{"formula": "ordered W0.875Mo0.125", "sg": "R-3m, no. 166", "case": "point defect S_i", "xc": "r2SCAN", "binding energy of one added S atom [eV]": -5.28, "volume that one added S atom takes up [Å³]": 18.5, "change of the cell's net moment with one S atom added [μB]": 0.00}
{"formula": "MoSi2-type Hf2Cu", "sg": "I4/mmm", "case": "(110) surface", "xc": "r2SCAN", "work function [eV]": 3.98}
{"formula": "CdSnSb2", "sg": "I-42d", "xc": "r2SCAN", "formation energy [eV/atom]": -0.09}
{"formula": "Ta5Ge3", "sg": "I4/mcm", "xc": "r2SCAN", "formation energy [eV/atom]": -0.42}
{"formula": "KFeTi3O8", "sg": "Cm, no. 8", "xc": "r2SCAN+U", "density [g/cm³]": 3.98, "energy above competing phases [meV/atom]": 22}
{"formula": "melilite-type Tm2Be2GeO7", "xc": "r2SCAN", "formation energy [eV/atom]": -3.15}
{"formula": "CaCl2-type CaBr2", "sg": "Pnnm", "case": "no spin", "xc": "r2SCAN", "calculated band gap [eV]": 5.18}
{"formula": "arsenopyrite-type RuSbS", "xc": "HSE06 with spin-orbit coupling where it matters, at 300 K", "density-of-states mass of the holes in HSE06 [mₑ]": 1.06}
{"formula": "HfCu2", "sg": "P6/mmm, no. 191", "case": "(10-11) facet", "xc": "r2SCAN", "remark": "on (10−11), with the saddle 0.54 eV below the gas", "barrier to splitting gaseous H2O in r2SCAN [eV]": 0.00}
{"formula": "Ni3Si2", "sg": "Cmcm, no. 63", "xc": "r2SCAN", "density [g/cm³]": 6.94, "energy above competing phases [meV/atom]": 3, "cohesive energy [eV/atom]": 5.16, "states at Fermi level [per eV per atom]": 0.29, "experimental value": "Ni3Si2 (orthorhombic, Cmc21): density = 6.75 g/cm³"}
{"formula": "TbMn4Al8", "sg": "I4/mmm", "xc": "r2SCAN", "bulk modulus [GPa]": 96}
{"formula": "Dy2Co2Ga", "sg": "Immm, no. 71", "case": "ISPIN = 1", "xc": "r2SCAN", "volume [Å³/atom]": 17.8}